Simulation summary

According to HSE06 hybrid DFT, Tl₂TmInBr₆ (space group R3, No. 146) (remark: 4f levels left out) has a calculated band gap of 3.33 eV. At the HSE06 hybrid DFT level, SrTi₄O₈ (space group P-1, No. 2) shows a calculated band gap of 1.59 eV.